Relaxed structures from a DFT study of these cases:
- bulk polar (Pca21) Hf0.5Zr0.5O2; ordered alloy, stress-free
- bulk fcc Ag; stress-free
- a shorted capacitor of polar (Pca21) Hf0.5Zr0.5O2 (001) between Ag(111) electrodes; 8 cation planes thick, ordered alloy, fcc Ag strained to fit the film, abrupt single-domain model

They can include metastable forms, forms that only their symmetry keeps from distorting, and reference structures, such as a clean host or a free molecule. Many lattices were held, and may come from another functional. Learned potentials proposed many of the starting structures, and made any amorphous part.

A periodic stack of film and electrode (50 Ag, 24 Hf, 96 O and 24 Zr atoms), relaxed in r2SCAN+rVV10 with its third lattice vector free:
194
Lattice="5.2453 0 0 0.0046 15.1053 0 2.4797 7.2521 32.2472" pbc="T T T"
Hf 5.062 5.148 0.078
O 3.249 6.024 0.403
O 0.688 1.539 0.458
O 3.287 10.98 0.518
O 3.357 0.895 0.577
O 0.739 6.79 0.631
O 0.649 11.68 0.602
O 3.951 3.548 0.938
O 1.344 3.969 0.973
O 3.998 8.638 1.23
O 3.996 13.631 1.216
O 1.366 14.076 1.169
O 1.344 9.099 1.27
Hf 5.344 2.585 2.303
Zr 2.711 5.02 2.308
Hf 5.422 12.671 2.427
Hf 5.436 7.707 2.483
Zr 2.801 10.064 2.466
Zr 2.79 15.012 2.463
O 4.544 5.921 2.926
O 1.883 1.666 2.971
O 4.53 0.937 3.105
O 1.921 6.685 3.113
O 4.581 10.982 3.135
O 1.951 11.77 3.106
O 3.796 3.615 3.529
O 1.151 3.985 3.535
O 3.877 8.623 3.715
O 1.249 9.066 3.738
O 3.874 13.659 3.708
O 1.22 14.091 3.688
Hf 5.053 4.961 4.849
Zr 2.428 2.62 4.858
Zr 2.442 7.676 4.988
Hf 5.067 9.997 4.992
Zr 2.444 12.706 4.99
Hf 5.061 15.026 4.957
O 3.302 5.92 5.526
O 3.274 16 5.548
O 0.665 1.652 5.563
O 0.634 6.683 5.563
O 3.286 10.959 5.607
O 0.661 11.726 5.633
O 4.01 3.584 6.103
O 1.361 4.015 6.1
O 3.996 8.623 6.231
O 1.35 9.04 6.236
O 4.001 13.667 6.221
O 1.353 14.087 6.214
Hf 5.403 2.642 7.407
Zr 2.781 4.968 7.413
Hf 5.402 7.665 7.475
Zr 2.78 10.012 7.504
Hf 5.405 12.713 7.488
Zr 2.782 15.057 7.479
O 4.554 5.939 8.09
O 1.945 6.713 8.054
O 4.57 10.979 8.133
O 1.94 11.76 8.107
O 4.573 16.023 8.087
O 1.932 16.799 8.06
O 3.858 3.587 8.663
O 1.214 4.022 8.662
O 3.869 8.62 8.738
O 1.22 9.041 8.741
O 3.867 13.667 8.731
O 1.224 14.094 8.732
Hf 5.057 4.954 9.948
Zr 2.435 2.627 9.959
Zr 2.439 7.656 9.996
Hf 5.062 9.994 10.001
Zr 2.439 12.703 10.008
Hf 5.058 15.038 9.986
O 3.274 5.9 10.568
O 5.884 6.698 10.592
O 3.267 10.935 10.595
O 5.886 11.743 10.617
O 3.263 15.973 10.561
O 5.887 16.785 10.581
O 3.996 3.577 11.211
O 1.349 4.022 11.208
O 3.993 8.609 11.258
O 1.349 9.046 11.257
O 3.991 13.654 11.253
O 1.346 14.093 11.254
Zr 2.788 4.981 12.478
Hf 5.417 7.652 12.493
Zr 2.791 10.011 12.509
Hf 5.41 12.705 12.498
Zr 2.792 15.056 12.513
Hf 5.419 17.733 12.465
O 4.616 5.876 13.04
O 1.991 6.769 13.028
O 1.984 11.802 13.041
O 4.625 15.952 13.028
O 2.001 16.865 12.986
O 4.618 10.912 13.059
O 3.894 3.56 13.752
O 1.248 4.041 13.754
O 3.892 8.582 13.79
O 1.251 9.058 13.789
O 3.896 13.627 13.779
O 1.234 14.103 13.783
Hf 5.036 4.945 14.963
Zr 2.418 7.664 15.014
Hf 5.04 9.972 14.977
Zr 2.414 12.704 14.99
Hf 5.025 15.043 14.999
Zr 2.431 17.734 14.958
O 3.161 5.793 15.336
O 3.118 15.844 15.279
O 5.776 16.919 15.3
O 5.763 6.813 15.363
O 3.172 10.834 15.371
O 5.778 11.821 15.391
O 1.27 4.069 16.321
O 3.912 13.579 16.312
O 1.278 14.14 16.313
O 3.919 18.639 16.321
O 3.926 8.589 16.358
O 1.261 9.119 16.355
Hf 5.411 7.533 17.334
Hf 5.411 12.589 17.326
Zr 2.789 15.129 17.348
Hf 5.431 17.595 17.29
Zr 2.784 5.083 17.356
Zr 2.79 10.159 17.374
O 4.691 15.78 17.373
O 2.071 6.92 17.518
O 4.674 5.726 17.593
O 2.065 11.981 17.57
O 2.066 16.951 17.552
O 4.661 10.811 17.706
Ag 1.921 13.269 19.898
Ag 4.564 14.511 19.853
Ag 1.896 7.139 20.049
Ag 4.547 8.596 20.038
Ag 4.48 17.818 20.049
Ag 1.866 19.212 20.025
Ag 4.505 5.611 20.053
Ag 4.5 11.617 20.087
Ag 1.832 16.228 20.057
Ag 1.903 9.974 20.172
Ag 3.628 13.148 22.238
Ag 6.245 14.67 22.225
Ag 3.675 16.141 22.18
Ag 6.241 5.653 22.314
Ag 3.625 7.113 22.335
Ag 6.34 11.654 22.265
Ag 6.219 17.719 22.295
Ag 3.583 19.256 22.319
Ag 6.228 8.589 22.417
Ag 3.696 10.147 22.352
Ag 5.392 13.176 24.494
Ag 2.766 14.631 24.473
Ag 5.363 16.166 24.49
Ag 2.768 17.64 24.462
Ag 5.361 19.243 24.532
Ag 2.699 5.633 24.607
Ag 2.793 8.678 24.601
Ag 5.453 10.195 24.601
Ag 2.785 11.687 24.588
Ag 5.35 7.136 24.675
Ag 4.528 14.681 26.732
Ag 7.115 16.118 26.694
Ag 4.547 17.715 26.749
Ag 7.163 19.031 26.749
Ag 4.507 11.707 26.829
Ag 7.101 13.149 26.821
Ag 4.352 20.642 26.843
Ag 7.247 7.248 26.877
Ag 4.48 8.832 26.886
Ag 7.155 10.206 26.931
O 5.391 7.102 28.154
Ag 3.601 16.195 28.855
Ag 3.735 13.37 29.003
Ag 6.287 14.645 29.012
Ag 6.31 20.304 28.959
Ag 6.224 17.586 29.083
Ag 3.601 19.088 29.119
Ag 6.067 11.712 29.153
Ag 3.487 7.517 29.342
Ag 3.643 10.225 29.297
Ag 6.211 8.903 29.449
O 2.666 12.064 30.5
O 6.324 16.047 30.91
O 3.484 20.899 30.888
O 3.687 16.35 31.018
O 6.096 21.144 30.986
Zr 4.954 15.207 32.119
Zr 4.914 20.029 32.145
Hf 7.541 22.026 32.065
Zr 4.884 9.684 32.161
Hf 7.561 17.161 32.22
